## Fe<sub>2</sub>ZrCP (space group Cmcm, No. 63)
r²SCAN results
slope of ln(magnetic moment) vs. ln(volume): 2.82
bulk modulus under hydrostatic loading: 166 GPa

## Y<sub>3</sub>O (space group R-3c, No. 167)
r²SCAN results
slope of ln(magnetic moment) vs. ln(volume): 0.45
bulk modulus under hydrostatic loading: 70.6 GPa